HSE06 gives a defect pair of a carbon-on-oxygen substitution and a tungsten-on-hafnium substitution in monoclinic hafnium oxide (space group P2_1/c, No. 14) (charge +1, spin 1/2, on the O site with 4 Hf at a mean 2.20 Å, about C1 symmetry, nucleus: O with 3 Hf at 2.15 to 2.27 Å, 1 W at 2.20 Å, 1 C at 2.44 Å and 1 O at 2.44 Å, 2.44 Å from the atom with the most spin) (remark: this charge is never the stable one) a principal ¹⁷O hyperfine value (smallest in size) of -27.9 MHz, a principal ¹⁷O hyperfine value (middle in size) of -28.7 MHz, a principal ¹⁷O hyperfine value (largest in size) of -75.4 MHz and a core-polarization part of the isotropic ¹⁷O hyperfine coupling of 12.5 MHz.